Simulation summary

GaInZnO₄ (space group R3m), F interstitial, ordered host, 1×10²⁰ defects per cm³ in charge state -1, excluding free-carrier scattering | r²SCAN + T-matrix and Boltzmann transport (remark: this method missed its lab check on dopants that give free carriers; the defect's scattering is probably a little low; the real, disordered material conducts heat much less well) | mean phonon-defect scattering rate from the force-constant change alone (1.5 THz) 2.4 ns⁻¹ | mean phonon-defect scattering rate from the force-constant change alone (2 THz) 9.5 ns⁻¹
monoclinic Ga₂O₃, K atom occupying a Ga lattice site, octahedral Ga position, defect charge -2, N_defect = 1 x 10^20 cm^-3, carrier scattering of phonons omitted | r²SCAN + T-matrix and Boltzmann transport (remark: this method missed its lab check on dopants that give free carriers; the defect's scattering is probably a little low; the longest shear waves are probably too slow) | mean phonon-defect scattering rate from the force-constant change alone (1 THz) 0.88 ns⁻¹
zinc-blende ZnSe (space group F-43m), Ge on Zn's site, charge +2, no free-carrier scattering, 1e20 defects/cm³ | HSE06 (partly with r²SCAN force constants) + T-matrix and Boltzmann transport (remark: the same calculation in r2SCAN missed its lab check on dopants that give free carriers; the defect's scattering is probably a little low; the change in the bonds probably reaches beyond the atoms calculated) | mean phonon-defect scattering rate from the force-constant change alone (0.5 THz) 0.022 ns⁻¹ | mean phonon-defect scattering rate from the force-constant change alone (1 THz) 0.45 ns⁻¹ | mean phonon-defect scattering rate from the force-constant change alone (1.5 THz) 7.6 ns⁻¹ | mean phonon-defect scattering rate from the force-constant change alone (2 THz) 65 ns⁻¹ | mean phonon-defect scattering rate from the force-constant change alone (3 THz) 42 ns⁻¹
w-AlN, Ti interstitial, charge state +2, 2 unpaired electrons, free-carrier scattering neglected, defect concentration 1 × 10²⁰ cm⁻³ | r²SCAN + T-matrix and Boltzmann transport (remark: this method missed its lab check on dopants that give free carriers; the defect's scattering is probably a little low; leaves out scattering by the defect's spin or reorientation) | mean phonon-defect scattering rate from the force-constant change alone (2 THz) 0.38 ns⁻¹ | mean phonon-defect scattering rate from the force-constant change alone (3 THz) 2.7 ns⁻¹ | mean phonon-defect scattering rate from the force-constant change alone (4 THz) 17 ns⁻¹ | mean phonon-defect scattering rate from the force-constant change alone (6 THz) 89 ns⁻¹ | mean phonon-defect scattering rate from the force-constant change alone (8 THz) 150 ns⁻¹ | mean phonon-defect scattering rate from the force-constant change alone (12 THz) 220 ns⁻¹
3C-SiC, Sn atom occupying a C lattice site, charge state +2, 2 unpaired electrons, free-carrier scattering neglected, defect concentration 1 × 10²⁰ cm⁻³ | r²SCAN + T-matrix and Boltzmann transport (remark: this method missed its lab check on dopants that give free carriers; the defect's scattering is probably a little low; leaves out scattering by the defect's spin or reorientation; rough, as its electronic state depends on the k-points) | mean phonon-defect scattering rate from the force-constant change alone (2 THz) 0.61 ns⁻¹ | mean phonon-defect scattering rate from the force-constant change alone (3 THz) 3.6 ns⁻¹ | mean phonon-defect scattering rate from the force-constant change alone (4 THz) 16 ns⁻¹ | mean phonon-defect scattering rate from the force-constant change alone (6 THz) 220 ns⁻¹ | mean phonon-defect scattering rate from the force-constant change alone (8 THz) 260 ns⁻¹ | mean phonon-defect scattering rate from the force-constant change alone (12 THz) 130 ns⁻¹
β-Si₃N₄, Al atom occupying a Si lattice site, uncharged, spin moment 1 μB per defect, 1e20 defects per cm³ | r²SCAN + T-matrix and Boltzmann transport (remark: this method missed its lab check; leaves out scattering by the defect's spin or reorientation; this method makes the pure crystal's conductivity far too high; sensitive to a small gap between the defect's levels) | mean phonon-defect scattering rate from the force-constant change alone (2 THz) 0.65 ns⁻¹ | mean phonon-defect scattering rate from the force-constant change alone (3 THz) 6.7 ns⁻¹ | mean phonon-defect scattering rate from the force-constant change alone (4 THz) 10 ns⁻¹ | mean phonon-defect scattering rate from the force-constant change alone (6 THz) 66 ns⁻¹ | mean phonon-defect scattering rate from the force-constant change alone (8 THz) 120 ns⁻¹ | mean phonon-defect scattering rate from the force-constant change alone (12 THz) 100 ns⁻¹
zinc-blende InAs (space group F-43m), Cr on In's site, charge +1, 2 unpaired electrons, no free-carrier scattering, 1e20 defects/cm³ | PBEsol (partly with r²SCAN force constants) + T-matrix and Boltzmann transport (remark: the same calculation in r2SCAN missed its lab check on dopants that give free carriers; the defect's scattering is probably a little low; leaves out scattering by the defect's spin or reorientation; the host's gap nearly or wholly closes in this functional; sensitive to a small gap between the defect's levels) | mean phonon-defect scattering rate from the force-constant change alone (0.5 THz) 0.14 ns⁻¹ | mean phonon-defect scattering rate from the force-constant change alone (1 THz) 4.4 ns⁻¹ | mean phonon-defect scattering rate from the force-constant change alone (1.5 THz) 40 ns⁻¹ | mean phonon-defect scattering rate from the force-constant change alone (2 THz) 44 ns⁻¹
diamond-cubic Ge, substitutional Te dopant, net charge +1, 1 unpaired e⁻, 1E20 defects/cc, free-carrier scattering omitted | HSE06 (partly with r²SCAN force constants) + T-matrix and Boltzmann transport (remark: the same calculation in r2SCAN missed its lab check on dopants that give free carriers; leaves out scattering by the defect's spin or reorientation; from a small supercell, whose images affect the defect strongly) | mean phonon-defect scattering rate from the force-constant change alone (0.5 THz) 0.055 ns⁻¹ | mean phonon-defect scattering rate from the force-constant change alone (1 THz) 1.0 ns⁻¹ | mean phonon-defect scattering rate from the force-constant change alone (1.5 THz) 9.1 ns⁻¹ | mean phonon-defect scattering rate from the force-constant change alone (2 THz) 55 ns⁻¹ | mean phonon-defect scattering rate from the force-constant change alone (3 THz) 28 ns⁻¹ | mean phonon-defect scattering rate from the force-constant change alone (4 THz) 12 ns⁻¹